## Al(CH3)3 adsorbed on the Mo(321) surface precovered with 3.6 × 10^14 N(CH3)2/cm², supercell area of 1.11 nm²
RPBE//rev-vdW-DF2 results
remark: a rough estimate, and no saddle
energy to press the molecule through the layer, relative to the gas: 2.33 eV